{"compound": "amorphous Si3N4 with 4.3×10¹⁴ cm⁻² NH2 and 4.3×10¹⁴ cm⁻² NH", "system": "reaction [C5H7O2]* + TiCl4 → Cl* + [C5H7O2]TiCl3 at a full inhibitor layer of acetylacetone (enol) (bound by Hacac + NH2* → C5H7O2* + NH3; 3.4 per nm²), 1.16 nm² slab cell, gas phase at 10 Pa", "method": "transition-state theory on r²SCAN+rVV10", "remark": "not checked against measurements; its edge-sharing tetrahedra may be unusually reactive; one patch of a glass that a learned potential made; the slab has a lower form; with estimated vibrations", "Ea,des of the gaseous product at 250 °C (Arrhenius) [eV]": 0.85, "log₁₀ of the Arrhenius prefactor for desorption of the gaseous reaction product, in s⁻¹, at 250 °C": 19.3, "log10[k_des(product) (s⁻¹)] at 250 °C": 11.1}
{"compound": "interstitial chlorine in amorphous indium gallium zinc oxide (In:Ga:Zn = 1:3:6)", "system": "site where it relaxes to chloride at q = -1, with Cl–Zn bonds of 2.36 and 2.51 Å, Fermi level at the CBM, referenced to ½Cl2", "method": "HSE06 (relaxed in HSE06)", "remark": "a learned potential made the glass; not checked against measurements; one site in one model", "E_f (q = -1) [eV]": -1.49}
{"compound": "rutile germanium dioxide", "space_group": "#136", "system": "Ag substitutional on Ge, lowest-energy configuration for each charge state", "method": "HSE06 hybrid DFT", "remark": "the supercell may bias an open shell's anisotropy; not checked against measurements", "Fermi level above EV at which the stable charge state changes between +1 and 0, for a hydrostatic volume change of -1.5% [eV]": 0.915, "Fermi level above EV at which the stable charge state changes between +1 and 0, for a hydrostatic volume change of +1.5% [eV]": 0.783, "defect level E(+1/0) − Ev, (001) biaxial strain of -2% [eV]": 1.073, "defect level E(+1/0) − Ev, (001) biaxial strain of +2% [eV]": 0.673, "(+1/0) charge transition level above the VBM at -1% strain under uniaxial stress along [100] [eV]": 0.881, "(+1/0) charge transition level above the VBM at +1% strain under uniaxial stress along [100] [eV]": 0.825}
{"compound": "gaseous BrO2⁺", "system": "singlet, cation of: bromine dioxide", "method": "ωB97X-D3(BJ)", "harmonic frequency 1 of 3 (lowest to highest) [cm-1]": 350, "harmonic frequency 2 of 3 (lowest to highest) [cm-1]": 742, "harmonic frequency 3 of 3 (lowest to highest) [cm-1]": 930}
{"compound": "a free-standing (100) film of 6 cation layers cut from polar orthorhombic (Pca21) Hf0.5Zr0.5O2", "system": "polar axis c, Hf and Zr in alternate planes, 1×2 cell, bare, doped with 1 Ge for Hf per 51 Å² cell, dopants in the outermost cation layer at the face with the lower vacuum level before doping", "method": "PBEsol on r²SCAN+rVV10 geometries", "remark": "not checked against measurements; the doped film is only metastable", "Ge dopant formation energy with rutile GeO2 as source and monoclinic HfO2 as sink [eV per Ge]": -0.532, "doping-induced change in the work function difference between faces (initially higher vacuum-level face minus initially lower) [eV]": 0.07}
{"compound": "aluminum", "space_group": "#225", "system": "Ru_Al at the 1/2⟨110⟩ edge dislocation, b = 1/2⟨110⟩, ξ ∥ ⟨112⟩, (111) glide plane, defect repeated periodically every 9.8 Å along the line", "method": "DFT (PBEsol)", "shortest interatomic distance to Ru in the bulk crystal [Å]": 2.75, "q_Löwdin(Ru), bulk [e]": 0.21}
{"compound": "TiO2 anatase", "system": "epitaxial (001) film fully strained on LaNiO3, I41/amd phase", "method": "DFT (PBEsol)", "remark": "not checked against measurements", "lowest Γ-point optical phonon frequency (24-atom cell, no LO-TO splitting) [cm-1]": 66, "highest optical phonon frequency at q = 0 (24-atom cell, no non-analytical correction) [cm-1]": 794}
{"compound": "loss of one F atom from adsorbed CHC(CF3)O to the Cu(111) surface, leaving CHC(CF2)O* and F*", "method": "rev-vdW-DF2", "carbon-fluorine distance in the activated complex (bond being broken) [Å]": 2.05, "magnitude of the TS imaginary frequency with the slab atoms held fixed [cm-1]": 257, "net charge on the adsorbate at the saddle point (Bader partitioning) [e]": -1.26, "zero-point energy correction to the forward activation energy [eV]": -0.07}